When SnAu₂BaSe₂S₂ (space group C2, No. 5) is calculated with HSE06, the mean separation ⟨d⟩ between sulfur and its 2 closest neighbors is 2.376 angstrom and the mean separation ⟨d⟩ between selenium and its 2 closest neighbors is 2.492 angstrom.
When Hg₂SeS (space group P2₁/m, No. 11) is calculated with r²SCAN+D3(BJ), the mean separation ⟨d⟩ between sulfur and its 2 closest neighbors is 2.387 angstrom and the mean separation ⟨d⟩ between selenium and its 2 closest neighbors is 2.495 angstrom.